Computed values

compound; space group; functional; ħω_max [meV]
Sc4SbTe3; I4/mmm, tetragonal; PBEsol + SOC; 28
LaMgAg; P-62m; r2SCAN; 29
In2BiTe; R-3m; PBEsol + SOC; 14
Th2Pd; I4/mcm, tetragonal; r2SCAN; 17
Ag2Au3; I4/mmm, tetragonal; PBEsol + SOC; 21
Zr10Ge7; P-31m, trigonal; r2SCAN; 35
Zr4NiP; P4/mcc, tetragonal; r2SCAN; 39
V6SnSb; Pm-3; r2SCAN; 34